## HgCdSSe (P3m1)
PET-OMAD-S (machine-learned potential) results
lowest Γ-point phonon frequency excluding acoustic modes (imaginary reported as negative): 26.63 cm⁻¹

## alpha-MoB2 (P6/mmm)
PET-OMAD-S (machine-learned potential) results
lowest Γ-point phonon frequency excluding acoustic modes (imaginary reported as negative): 301.0 cm⁻¹

## WBeO4 (F-43m)
GGA-PBEsol results
lowest Γ-point phonon frequency excluding acoustic modes (imaginary reported as negative): 32.72 cm⁻¹
mean high-frequency relative permittivity: 2.457
long-wavelength index of refraction (isotropic average): 1.567
refractive index difference n_e − n_o: 0.000

## wurtzite ZnS (P63mc), +0.5% uniaxial strain along [0001]
Stillinger-Weber (force field) results
lowest Γ-point phonon frequency excluding acoustic modes (imaginary reported as negative): 83.63 cm⁻¹

## wurtzite SiC, +1.2% [0001] uniaxial strain
GGA-PBEsol results
lowest Γ-point phonon frequency excluding acoustic modes (imaginary reported as negative): 253.8 cm⁻¹
average lattice thermal conductivity at room temperature: 449.2 W/mK
in-plane (⊥ c) lattice thermal conductivity at room temperature: 476.5 W/mK
κ_L along the c axis at room temperature: 394.5 W/mK
directionally averaged lattice thermal conductivity at room temperature without isotope scattering: 506.9 W/mK
lab value: unstrained SiC (4H, P63mc): thermal conductivity 4.9 W/(cm K) (298 K, high purity); unstrained SiC (6H, P63mc): thermal conductivity 273 W/(m K) (single crystal, along c, 300 K, semi-insulating); unstrained SiC (α, P63mc): thermal conductivity 490 W/(m K) (in the basal plane)

## alpha-Sn (Fd-3m), +1% (001) biaxial strain, out-of-plane dimension fixed
GFN1-xTB (tight binding) results
lowest Γ-point phonon frequency excluding acoustic modes (imaginary reported as negative): 208.3 cm⁻¹

## half-Heusler LiCdP (F-43m)
GGA-PBEsol results
lowest Γ-point phonon frequency excluding acoustic modes (imaginary reported as negative): 212.2 cm⁻¹

## NiTiGe half-Heusler
DFT-LDA results
lowest Γ-point phonon frequency excluding acoustic modes (imaginary reported as negative): 253.1 cm⁻¹